## Ni₆TaTi (space group P6̄m2)
DFT (r2SCAN) results
CIELAB lightness L*: 83
CIELAB a*: -1
color parameter b*: -1
C*ab: 1

## ClF₃Os (space group P1̄)
r²SCAN+rVV10 shifted to the HSE06 gap results
calculated absorption onset relative to the band gap: 0.04 eV
direct absorption onset at α = 10 μm⁻¹: 2.63 eV
optical absorption coefficient for vertical transitions at a wavelength of 589 nm: 0.00 per μm
ideal solar cell efficiency η (thickness L = 0.5 μm, direct absorption): 14.0 %